Calculated properties

With PET-MAD-S 1.6 (machine-learned potential), we obtain for M'-yttrium tantalate (P2/c, #13) (+1% biaxial strain in the (100) plane) a strain energy of 1.969 meV/atom and a mean in-plane stress (negative in compression) of 2.580 GPa.